{"formula": "Rh(acac)3 adsorbed on hydroxylated α-Al2O3(0001), with 15.3 bridging OH per nm²", "case": "associative (non-dissociative) adsorption at 0.73 nm⁻²", "xc": "RPBE-D3//r2SCAN+rVV10", "remark": "not checked against measurements", "adsorption energy (negative if bound) [eV]": -0.98}
{"formula": "nitrogen substituting for oxygen in amorphous indium gallium oxide with In:Ga = 3:1", "case": "on O site, pre-defect bond distances 1.85 Å to Ga and 2.17/2.31/2.32 Å to In, E_C − E_F = 0, w.r.t. ½N2 and ½O2", "xc": "DFT-r2SCAN", "remark": "a learned potential made the glass; not checked against measurements, and a related check on crystals missed; one site in one model", "formation energy (charge -1) [eV]": 4.07}
{"formula": "acetylacetone (enol) adsorbed on fluorinated monoclinic HfO2(001), with 7.6 bridging F per nm²", "case": "associative (non-dissociative) adsorption at 0.95 nm⁻²", "xc": "ωB97M-V//r2SCAN+rVV10", "remark": "not checked against measurements; one of several forms of this termination; the surface is metastable, as it has a lower form", "adsorption energy (negative if bound) [eV]": -1.64}
{"formula": "aq. Cl2 oxidation of Ge(SiH3)(OH)2-SiH3 (Ge-Si bond, SiGe cluster model)", "case": "3 additional explicit water molecules, 1 M etchant, single-step oxidation", "xc": "ωB97M-V/SMD//B3LYP-D4", "remark": "this method missed its lab check", "electronic energy of the reactant complex relative to the separated reactants [kJ/mol]": -41.1, "electronic energy of the transition state relative to the separated reactants (Ge-Cl forms, Si-Cl forms, Ge-Si breaks and Cl-Cl breaks) [kJ/mol]": 22.5, "electronic energy of the product complex relative to the separated reactants [kJ/mol]": -436.4}
{"formula": "lead-doped ZrO2 in the polar Pca2_1 phase, Pb on 6.25% of cation sites with compensating V_O on 3.12% of O sites", "case": "no applied stress, one SQS realization with cell contents Zr30Pb2O62", "xc": "DFT-PBEsol", "mean static permittivity (at fixed strain)": 27.4, "static permittivity along the long axis a (at fixed strain)": 24.3, "static permittivity along b (at fixed strain)": 28.3, "static permittivity along the polar axis c (at fixed strain)": 29.5}
{"formula": "Si–Si bond cleavage in the silicon cluster model Si(SiH3)2(OH)-SiH3 by HF and H3O⁺ in aqueous solution", "case": "3 additional explicit water molecules, 1 M preassociated etchant, associative pathway", "xc": "PBE0-D3(BJ)/SMD//B3LYP-D4", "remark": "this method missed its lab check", "Gibbs energy of the reactant complex relative to the separated reactants (25 °C) [kJ/mol]": 21.4, "Gibbs energy of the first transition state relative to the separated reactants (Si-F forms and 3 H transfers, 25 °C) [kJ/mol]": 84.2, "Gibbs energy of the intermediate relative to the separated reactants (adduct, 25 °C) [kJ/mol]": 84.8, "Gibbs energy of the second transition state relative to the separated reactants (Si-Si breaks and 2 H transfers, 25 °C) [kJ/mol]": 126.0}
{"formula": "polar orthorhombic (Pca21) ZrO2 with Sm on 6.25% of the cation sites and compensating vacancies on 1.56% of the O sites", "case": "stress-free, one quasi-random Zr30Sm2O63 cell, uniform polarization reversal through the tetragonal structure", "xc": "r2SCAN+rVV10", "mean travel of the anions relative to the cations [Å]": 0.524, "effective charge of an anion over its travel [e]": -1.97}
{"formula": "H-terminated Si(001)-(2×1) except at the reaction site", "case": "reaction SiH2(g) → SiH2* (addition to dangling bonds; the Si atom bridges the two sites) at the two atoms of one dimer (bare Si and bare Si), slab model with a 2.36 nm² lateral cell", "xc": "HSE06-D3(BJ)//r2SCAN+rVV10 with a CCSD(T) cluster correction", "remark": "not checked against measurements; a structure isn't fully relaxed", "reaction energy (from the separated reactants to the product) [eV]": -3.52}
{"formula": "splitting of SbCl3(OH2)⁺ in vacuum into neutral SbCl3 and the H2O cation", "xc": "ωB97M-V//ωB97X-D3(BJ)", "remark": "not checked against measurements", "dissociation energy at 0 K [eV]": 3.13}
{"formula": "N on O's site in amorphous In-Ga oxide (In:Ga = 1:1)", "case": "at an O site originally bonded to Ga at 1.84 Å, Ga at 1.85 Å, In at 2.18 Å", "xc": "HSE06 (relaxed in HSE06)", "remark": "a learned potential made the glass; not checked against measurements, and a related check on crystals missed; one site in one model", "transition level below conduction band (+1/0) [eV]": 1.58, "transition level below conduction band (0/-1) [eV]": 1.11, "transition level above valence band (+1/-1) [eV]": 1.30, "transition level above valence band (+1/0) [eV]": 1.06, "transition level above valence band (0/-1) [eV]": 1.54}
{"formula": "Hf(NH)Cl adsorbed on HfN(100) exposing both Hf and N atoms", "xc": "rev-vdW-DF2", "remark": "this method missed its lab check", "formation energy (against Hf(s), HCl(g), NH3(g) and H2(g)) [eV]": -3.32}
{"formula": "extra germanium atom in fluorosilicate glass (SiOF) with F content of 7%", "case": "charge state +1, averaged over cells", "xc": "DFT-r2SCAN", "remark": "the glass is a bond-switching model", "Bader charge of Ge (at the transition state of migration) [e]": 0.82, "net spin moment (at the transition state of migration) [μB]": 1, "distance from Ge to its nearest atom (at the transition state of migration) [Å]": 2.22, "strain energy of the glass (at the transition state of migration) [eV]": 0.69}